crystal & space group & theory & result \\
\hline
monoclinic NbPd₈Pt₂Ta & C2/m & PET-OMat-S (machine-learned potential) & ΔHf -0.44 eV/atom \\
trigonal Ba₂H₂S & P3̄m1 & GGA-PBEsol & elastic Debye temperature θD 249.6 K \\